## Cs2CuInI6 in Fm-3m, at 2 GPa
HSE06 hybrid DFT results
theoretical VBM–CBM gap: 0.00 eV

## Mg2Zn5O7 in R3m
r2SCAN meta-GGA results
mean atomic volume: 11.9 Å3/atom

## Na3LiNb4O12 in C2, -0.75% biaxial strain in the (001) plane
PET-MAD-S 1.6 (machine-learned potential) results
mean atomic volume: 13.2 Å3/atom

## RuNiCu3 in I4mm
DFT (PBE) results
crystallographic density D_x: 9.552 g/cm3
mean NN distance: 2.532 Å
lattice parameter a: 2.551 Å
lattice constant c: 18.73 Å
average distance from the Cu site to its first coordination shell: 2.682 Å